Calculated properties

HSE predicts that YLuH2O2S2 in Pm (+2.4% biaxial strain in the (001) plane) (remark: doubtful) has a refractive index at 193 nm of 2.576.
r²SCAN gives Pt2RuSi5Ti in P3m1, No. 156 (remark: doubtful: two programs disagree under PBEsol) a refractive index at 193 nm of 2.312.
GGA-PBEsol gives Li9NO3 in Pm-3m a refractive index at 193 nm of 2.380, an absorption index k at 193 nm of 0.742, a directionally averaged long-wavelength refractive index of 1.878 and a birefringence (n_e − n_o) of 0.000.
r²SCAN0 predicts that MgPb3Se2Te2 in Cmm2, No. 35 (remark: doubtful) has a refractive index at 193 nm of 1.090.
MVS predicts that As3Ga5In3N5 in Pmm2, No. 25 (remark: doubtful) has a refractive index at 193 nm of 2.132.
PBEsol+D3 gives Si-V (starting from the Cmcm structure) a refractive index at 193 nm of 0.404 and an absorption index k at 193 nm of 2.788. Experimentally, Si (Fd-3m) has a refractive index of 3.42 (mid-infrared).
GGA-PBEsol gives Ag8Ni in I4/mmm, No. 139 (sheared by +6.75% between the [001] and [100] axes) (remark: doubtful: two programs disagree under PBEsol) a refractive index at 193 nm of 1.018.
GGA-PBEsol gives Ta2AgO6 in P-1 a refractive index at 193 nm of 2.008 and an absorption index k at 193 nm of 1.357.
r²SCAN gives Cu2MgPd3 in P-3m1, No. 164 (+4.5% (10-10) biaxial strain) (remark: doubtful: two programs disagree under PBEsol) a refractive index at 193 nm of 1.028.